Calculated properties

formula	symmetry	system	functional	result
L10 NiFe	-	under uniaxial strain of +2.25% in the [110] direction, other dimensions fixed	GGA-PBEsol	average nearest-neighbor distance ⟨dNN⟩ 2.483 Å; minimum first-shell distance around Fe 2.483 Å; d_max from Fe to its first coordination shell 2.511 Å
Ta6FeBi2	P-62m	cell parameters taken from Ta6FeSb2	GGA-PBEsol	average nearest-neighbor distance ⟨dNN⟩ 2.641 Å; ⟨dNN⟩ (Bi site, 9-fold coordination) 2.857 Å
SrNiCuSi	P63mc	+1.6% uniaxial strain along [11-20], other dimensions held	r²SCAN	average nearest-neighbor distance ⟨dNN⟩ 2.521 Å; minimum first-shell distance around Cu 2.392 Å; d_max from Cu to its first coordination shell 2.469 Å
Mn3Co2Pt3Ni4	P2/m	[100], [010] shear strain component = +1.12%	GGA-PBEsol	average nearest-neighbor distance ⟨dNN⟩ 2.542 Å; minimum first-shell distance around Pt 2.548 Å; d_max from Pt to its first coordination shell 2.663 Å
α-Sn	Fd-3m	[001], [110] shear strain component = +4.5%	r²SCAN	average nearest-neighbor distance ⟨dNN⟩ 2.825 Å; minimum first-shell distance around Sn 2.825 Å; d_max from Sn to its first coordination shell 2.867 Å
CoPtPd2	I-4m2	cell parameters taken from CoPtNi2	r²SCAN	average nearest-neighbor distance ⟨dNN⟩ 2.565 Å; ⟨dNN⟩ (Pd site, 12-fold coordination) 2.567 Å
PdCu2Li2	R-3m	cell parameters taken from PdCu2Zn2	r²SCAN	average nearest-neighbor distance ⟨dNN⟩ 2.537 Å; ⟨dNN⟩ (Li site, 14-fold coordination) 2.733 Å
D022 NbPd3	I4/mmm	+3% biaxial strain in the (110) plane, other dimensions held	r²SCAN	average nearest-neighbor distance ⟨dNN⟩ 2.761 Å; minimum first-shell distance around Nb 2.761 Å; d_max from Nb to its first coordination shell 2.864 Å
CaAt2	P-3m1	+3% equibiaxial strain in (0001), other strain components zero	HSE06+D3	average nearest-neighbor distance ⟨dNN⟩ 3.268 Å; minimum first-shell distance around At 3.268 Å; d_max from At to its first coordination shell 3.268 Å
Cd5Hg2S7	R3m	on the lattice of Cd5Hg2Se7	HSE	average nearest-neighbor distance ⟨dNN⟩ 2.664 Å; ⟨dNN⟩ (S site, 4-fold coordination) 2.665 Å
Fe2AlB2	Cmmm	under uniaxial strain of +3.6% in the [100] direction, other dimensions fixed	r²SCAN	average nearest-neighbor distance ⟨dNN⟩ 2.018 Å; minimum first-shell distance around B 1.772 Å; d_max from B to its first coordination shell 1.772 Å
In7Te10	R32	+1.5% equibiaxial strain in (0001), other strain components zero	r²SCAN	average nearest-neighbor distance ⟨dNN⟩ 2.795 Å; minimum first-shell distance around Te 2.744 Å; d_max from Te to its first coordination shell 2.877 Å
Cu2InGa4	C2/m	cell parameters taken from Ag2InGa4	GGA-PBEsol	average nearest-neighbor distance ⟨dNN⟩ 2.711 Å; ⟨dNN⟩ (Cu site, 10-fold coordination) 2.823 Å
NbWMn4	P-3m1	+3% biaxial strain in the (0001) plane, other dimensions held	r²SCAN	average nearest-neighbor distance ⟨dNN⟩ 2.500 Å; minimum first-shell distance around W 2.721 Å; d_max from W to its first coordination shell 2.954 Å
Ba2VO3	C2/m	cell parameters taken from Sr2VO3	GGA-PBEsol	average nearest-neighbor distance ⟨dNN⟩ 2.328 Å; ⟨dNN⟩ (Ba site, 6-fold coordination) 2.552 Å
Ta2N	P-31m	+1.5% equibiaxial strain in (0001), other strain components zero	r²SCAN	average nearest-neighbor distance ⟨dNN⟩ 2.167 Å; minimum first-shell distance around N 2.163 Å; d_max from N to its first coordination shell 2.183 Å
beta-Nb2C	-	[11-20], [1-100] shear strain component = +3.38%	r²SCAN	average nearest-neighbor distance ⟨dNN⟩ 2.172 Å; minimum first-shell distance around Nb 2.164 Å; d_max from Nb to its first coordination shell 2.234 Å
AgAu2InBi2	P-4m2	on the lattice of AgAu2InSb2	GGA-PBEsol	average nearest-neighbor distance ⟨dNN⟩ 2.828 Å; ⟨dNN⟩ (Bi site, 4-fold coordination) 2.829 Å
Y2Mn3FeSi4	P-4m2	+1.5% shear strain between [001] and [110]	GGA-PBEsol	average nearest-neighbor distance ⟨dNN⟩ 2.446 Å; minimum first-shell distance around Si 2.300 Å; d_max from Si to its first coordination shell 2.471 Å
MgSiO3 post-perovskite	-	under uniaxial strain of +2.4% in the [100] direction, other dimensions fixed	HSE	average nearest-neighbor distance ⟨dNN⟩ 1.850 Å; minimum first-shell distance around Si 1.783 Å; d_max from Si to its first coordination shell 1.822 Å
NaLaIn2I6	R3	-4.5% uniaxial strain along [0001], other dimensions held	HSE	average nearest-neighbor distance ⟨dNN⟩ 3.216 Å; minimum first-shell distance around Na 3.167 Å; d_max from Na to its first coordination shell 3.264 Å
ordered SnS0.6Se0.4	Immm	cell parameters taken from Pb5S3Se2	GGA-PBEsol	average nearest-neighbor distance ⟨dNN⟩ 2.960 Å; ⟨dNN⟩ (Sn site, 6-fold coordination) 2.992 Å
WNbO4	I41md	cell parameters taken from WVO4	r²SCAN	average nearest-neighbor distance ⟨dNN⟩ 1.922 Å; ⟨dNN⟩ (Nb site, 6-fold coordination) 2.011 Å
Ta3Ni4	I4/mmm	under uniaxial strain of +2% in the [100] direction, other dimensions fixed	r²SCAN	average nearest-neighbor distance ⟨dNN⟩ 2.594 Å; minimum first-shell distance around Ta 2.593 Å; d_max from Ta to its first coordination shell 3.207 Å
BaAl2O4	P6322	under uniaxial strain of +2.4% in the [0001] direction, other dimensions fixed	HSE	average nearest-neighbor distance ⟨dNN⟩ 1.925 Å; minimum first-shell distance around Ba 2.937 Å; d_max from Ba to its first coordination shell 3.008 Å
Fe2Pd7	P-31m	cell parameters taken from Fe2Ni7	GGA-PBEsol	average nearest-neighbor distance ⟨dNN⟩ 2.422 Å; ⟨dNN⟩ (Pd site, 12-fold coordination) 2.469 Å
Ga6AlAsSb6	R3m	+2% equibiaxial strain in (0001), other strain components zero	r²SCAN	average nearest-neighbor distance ⟨dNN⟩ 2.643 Å; minimum first-shell distance around As 2.474 Å; d_max from As to its first coordination shell 2.630 Å
C4H3OsO4P	Cc	cell parameters taken from C4H3FeO4P	HSE06+D3	average nearest-neighbor distance ⟨dNN⟩ 1.286 Å; ⟨dNN⟩ (Os site, 4-fold coordination) 1.921 Å
NbGe	Immm	+1.5% uniaxial strain along [100], other dimensions held	r²SCAN	average nearest-neighbor distance ⟨dNN⟩ 2.589 Å; minimum first-shell distance around Ge 2.485 Å; d_max from Ge to its first coordination shell 2.717 Å
C6H4Br2O2S	Pc	+2% equibiaxial strain in (001), other strain components zero	r2SCAN+D3(BJ)	average nearest-neighbor distance ⟨dNN⟩ 1.342 Å; minimum first-shell distance around S 1.724 Å; d_max from S to its first coordination shell 1.724 Å
Sr2MgSe3	P-3m1	cell parameters taken from Sr2MgS3	HSE	average nearest-neighbor distance ⟨dNN⟩ 2.843 Å; ⟨dNN⟩ (Se site, 6-fold coordination) 2.885 Å
NbVB6	Cm	cell parameters taken from MnVB6	r²SCAN	average nearest-neighbor distance ⟨dNN⟩ 1.816 Å; ⟨dNN⟩ (Nb site, 12-fold coordination) 2.273 Å